Calculated properties

compound  space group  functional  remark  result
lead thiosilicate  Ama2  LDA  doubtful: it includes the strain energy of another functional's geometry  enthalpy of formation -0.7 eV per atom
ScV₂  P6/mmm  HSE06  -  atomic volume 16 Å³ per atom